At the vdW-DF-C09 level, CoCu4NiAl6 (space group No. 10) (remark: doubtful: it includes the strain energy of another functional's geometry) shows a mixing energy relative to Co5NiAl6 and Cu5NiAl6 in the P2/m structure of -26.55 meV atom⁻¹.